Calculated properties

Ca2SiTe2Se2 [No. 65] was studied in PET-OMat-S (machine-learned potential) (remark: doubtful: the cell and its end members may not have kept one structure), where its ΔH_mix relative to Ca2SiSe4 (Cmmm) and Ca2SiTe4 (Cmmm) equals 61.76 meV/atom. Ca2SiTe3Se [Amm2] was studied in PBEsol (remark: doubtful: the cell and its end members may not have kept one structure), where its ΔH_mix relative to Ca2SiSe4 (Cmmm) and Ca2SiTe4 (Cmmm) equals 30.95 meV/atom. Ca2SiTeSe3 [No. 38] was studied in PBEsol+D3(BJ) (remark: doubtful: it includes the strain energy of another functional's geometry), where its ΔH_mix relative to Ca2SiSe4 (Cmmm) and Ca2SiTe4 (Cmmm) equals -23.94 meV/atom.